* beta-Ga2O3 (C2/m), N on O's site next to interstitial H, charge +1, spin 1/2, on the O site with 3 Ga at a mean 1.87 Å, about C1 symmetry, nucleus: Ga with 4 O at 1.81 to 1.88 Å, 3.4 Å from the atom with the most spin: PBEsol on HSE06 geometries (remark: this charge is never the stable one) ⁶⁹Ga quadrupole coupling constant -23.1 MHz, site spin magnetisation (Voronoi-cell integration) -0.001 electrons